We ran GGA-PBE on orthorhombic RbNd2CuS4 [Cmcm] and found that its density is 4.58 g/cm³ and its energy above competing phases is -25 meV/atom.
When tetragonal LaMnGeF [P4/nmm] is calculated with r2SCAN+rVV10, the net magnetic moment is 0.0 μB/atom.